First-principles data

Q: What does detailed balance with unit sticking on optB88-vdW//rev-vdW-DF2 give for CH3 adsorbed on Mo(111) (remark: the same calculation in rev-vdW-DF2 missed its lab check on binding energies)?
A: The log10(k_des/s⁻¹) at 200 °C is -8.2, the log10(k_des/s⁻¹) at 300 °C is -4.0 and the log10(k_des/s⁻¹) at 400 °C is -1.0.

Task: estimate the detailed balance with unit sticking on RPBE//rev-vdW-DF2 result for the SiI3CH3–MoSi2(110) adsorption system (tetragonal substrate, molybdenum/silicon surface termination) (remark: the same calculation in rev-vdW-DF2 missed its lab check on binding energies).
Answer: log10(k_des/s⁻¹) at 200 °C 5.8, log10(k_des/s⁻¹) at 300 °C 7.8 and log10(k_des/s⁻¹) at 400 °C 9.2